DFT results

crystal  symmetry  case  theory  remark  initial-state Mg 2p core-level binding-energy shift relative to the perfect crystal, averaged over 9 atoms 3.0 Å from the defect center [eV]  initial-state Mg 2p core-level binding-energy shift relative to the perfect crystal, averaged over 6 atoms 4.2 Å from the defect center [eV]
MgO  Fm-3m  Cd on Mg's site, charge 0  r²SCAN  such values missed their lab check, which had only other elements; the frozen core may make Mg's shifts 10 to 20% too large  0.09  -0.14